Co5NiAl6 intermetallic [Cmmm, no. 65], same cell size and shape as Ru5NiAl6 by r2SCAN -> computed band gap 0.00 eV
Lu3ZnN (lutetium zinc nitride) [P4/mmm, no. 123] by LDA -> electronic density of states near the Fermi level (within about 0.2 eV) 0.931 states/eV per atom